First-principles data

We ran GGA-PBEsol on In3AlBi4 (P-43m) and found that its modulus of rigidity is 17 GPa and its E is 44 GPa.

We ran r²SCAN on GdFe3B2 (No. 191) and found that its modulus of rigidity is 81 GPa and its E is 208 GPa.

We ran r²SCAN on La4CuMn3P3O4Te (No. 129) and found that its modulus of rigidity is 42 GPa and its E is 108 GPa.

When WBO4 (No. 141) is calculated with r²SCAN, the modulus of rigidity is 126 GPa and the E is 328 GPa.

When CaCl2 (Pbca) is calculated with r²SCAN, the modulus of rigidity is 18 GPa and the E is 46 GPa.

When AgSbTeSe (No. 160) is calculated with r2SCAN+rVV10, the modulus of rigidity is 22 GPa and the E is 60 GPa.

When Ti2MnAl5 (P4/mmm) is calculated with GGA-PBEsol, the modulus of rigidity is 89 GPa and the E is 214 GPa.

We ran r2SCAN+D4 on S6O18 (No. 2) and found that its modulus of rigidity is 8 GPa and its E is 19 GPa.